Crystal & System & Method & Remark & Result \\
\hline
low-density a-InGaZnO$_{4}$ (ρ = 5.24 g/cm³) & O atom (bonded to 2 In and 1 Zn; 3.57 Å from the defect) at an O vacancy (charge +2; the missing O was bonded to 1 In, 1 Ga and 1 Zn; nearest metals In at 2.3 Å, Zn at 2.4 Å, Ga at 2.8 Å, In at 3.1 Å and Ga at 3.4 Å) & r2SCAN & such values missed their lab check; a learned potential made the glass; the sign means little, as η is near 1 & ¹⁷O C_Q 4.73 MHz; EFG asymmetry parameter η 0.92 \\
non-crystalline In–Ga–Zn oxide with [In]:[Ga]:[Zn] = 1:1:4 & O atom (bonded to 1 Ga and 2 Zn at 1.84 to 1.95 Å), quenched sample no. 3, free of defects & HSE06 on r2SCAN geometries & such values missed their lab check; a learned potential made the glass & ¹⁷O C_Q 4.85 MHz \\
non-crystalline In–Ga–Zn oxide with [In]:[Ga]:[Zn] = 3:1:1 & O atom (bonded to 1 In, 1 Ga and 2 Zn; 2.93 Å from the defect) at an O vacancy holding one H (charge -1; as H on metal; the missing O was bonded to 2 In and 2 Zn; nearest metals Ga at 1.6 Å, In at 1.6 Å, Zn at 2.1 Å, Ga at 3.2 Å and Zn at 3.4 Å) & LAK on r2SCAN geometries & such values missed their lab check; a learned potential made the glass; it may ionize in a larger cell; metals trap two of the electrons, and in HSE06 such forms are almost never as stable as charge +1; the sign means little, as η is near 1 & ¹⁷O C_Q 2.42 MHz \\
non-crystalline In–Ga–Zn oxide with [In]:[Ga]:[Zn] = 3:1:2 & O atom (bonded to 3 In and 1 Zn at 2.09 to 2.29 Å), quenched sample no. 2, free of defects & LAK on r2SCAN geometries & such values missed their lab check; a learned potential made the glass & ¹⁷O C_Q 3.80 MHz \\
amorphous ternary oxide containing indium and zinc in a mole ratio of 1 to 1 & O atom (bonded to 3 In and 1 Zn at 1.95 to 2.28 Å), quenched sample no. 2, free of defects & r2SCAN & such values missed their lab check; a learned potential made the glass & ¹⁷O C_Q -2.04 MHz; EFG asymmetry parameter η 0.89 \\
non-crystalline In–Ga–Zn oxide with [In]:[Ga]:[Zn] = 1:3:2 & O atom (bonded to 1 In and 2 Ga; 3.44 Å from the defect) at interstitial H (charge +1; as a hydroxyl; nearest metals Ga at 2.5 Å, Zn at 2.7 Å, In at 2.8 Å, Ga at 3.4 Å and Ga at 3.4 Å) & LAK on r2SCAN geometries & such values missed their lab check; a learned potential made the glass & ¹⁷O C_Q 2.46 MHz \\
amorphous ternary oxide containing indium and zinc in a mole ratio of 1 to 3 & O atom (bonded to 2 In and 2 Zn; 2.88 Å from the defect) at an O vacancy holding one H (charge +1; as H on metal; the missing O was bonded to 2 In and 1 Zn; nearest metals Zn at 1.8 Å, In at 2.1 Å, Zn at 2.7 Å, In at 2.7 Å and Zn at 2.9 Å) & HSE06 on r2SCAN geometries & such values missed their lab check; a learned potential made the glass; includes a lasting rearrangement of the glass & ¹⁷O C_Q -2.65 MHz \\
amorphous ternary oxide containing indium and gallium in a mole ratio of 1 to 5 & O atom (bonded to 3 Ga; 2.79 Å from the defect) at interstitial H (charge -1; as H on metal; nearest metals Ga at 1.6 Å, Ga at 2.6 Å, Ga at 3.1 Å, Ga at 3.2 Å and Ga at 3.3 Å) & r2SCAN & such values missed their lab check; a learned potential made the glass; usually not the lowest form at this charge & ¹⁷O C_Q 5.35 MHz; EFG asymmetry parameter η 0.20 \\